Formula	Case	Method	Remark	E_seg vs. substitutional solute in bulk NiAl (E_seg < 0: segregation favored) [eV]
substitutional Ti at the Ni site of the Σ5 (310)[001] symmetric tilt grain boundary in CsCl-type NiAl	substituted for Ni where the boundary is most open, one solute atom per 0.78 nm² of grain boundary	r²SCAN	not checked against measurements	-1.66